DFT results

[transition-state theory on rev-vdW-DF2//r2SCAN+rVV10] bare Ru(0001), tetrakis(dimethylamido)hafnium adsorbed on a full inhibitor layer of N,N-dimethylaniline (bound by PhNMe2 → C8H10N* + ½ H2; 1.9 per nm²), 1.57 nm² cell, gas at 10 Pa (remark: not checked against measurements; with estimated vibrations): log10 θ_mol,eq (fractional, non-reactive) at 250 °C = -8.7
[DFT-HSE06] H_i in amorphous InGaZnO4 with a low mass density of 4.75 g/cm³, 168-atom cell, configuration 7, Fermi energy at the conduction band edge, ½H2 reference (remark: a learned potential made the glass; the activation energy is too high, to judge by measurements): ΔEf(min) + ΔEm(long-range) for charge state +1 = 0.65 eV
[r2SCAN+rVV10] one adsorbed platinum atom at a step with a triangular microfacet (B type) on the (111) surface of copper (remark: this method missed its lab check on metal adatoms; one such structure, met by chance): adsorption energy of the atom from vacuum, after it has incorporated into or reconstructed the surface = -6.368 eV
[ωB97M-V//r2SCAN+rVV10] amorphous HfO2 surface with an OH density of 6.7 nm⁻², reaction O-H* + HfCl4 → O-HfCl3* + HCl at a full inhibitor layer of 2,2,6,6-tetramethyl-3,5-heptanedione (enol) (bound by Hthd + OH* → C11H19O2* + H2O; 1.7 per nm²), surface cell area 1.19 nm² (remark: not checked against measurements; a surface atom is drawn up, over an unknown barrier; an unconfirmed saddle; one patch of a glass that a learned potential made): saddle-point energy relative to the isolated reactants = 0.43 eV, activation energy from the adsorbed state = 0.98 eV, ΔETS, inhibited minus uninhibited surface, each at its best site = 2.04 eV
[CCSD(T)-corrected RPA+rSE//r2SCAN+rVV10] EtSH adsorbed on α-cristobalite SiO2(101) with 4.9 single silanols per nm², molecular adsorption, coverage 0.61 nm⁻² (remark: this method missed its lab check): adsorption energy (negative if bound) = -0.55 eV
[PBE0-D3(BJ) on r2SCAN+rVV10 geometries] amorphous HfSiO4, reaction Hf-O + H2O → Hf-OH + H-O of one molecule with one Hf-O bond, at one 2.07 Å bond picked as typical, with the attacked Hf bonded to 6 O, and the leaving O to 3 Hf at angles of 98° and 138° to the bond (remark: a learned potential made the glass): calculated Γ-point band gap of the cell before the molecule is introduced = 6.72 eV, calculated Γ-point electronic gap of the cell in the initial state (molecule in place, not yet reacted) = 6.79 eV
[optB88-vdW//rev-vdW-DF2] CHCC* → CH* + C2* on Al/Co-terminated CoAl(110) (remark: not checked against measurements; the program warned about an electronic state): surface reaction energy ΔE, each adsorbate in its own cell = -0.09 eV
[LAK] YPd2Si [Pnma, no. 62], r2SCAN-relaxed structure, c < b < a: ballistic conductance per unit area across the (111) plane = 0.248 ×10¹⁵ S/m²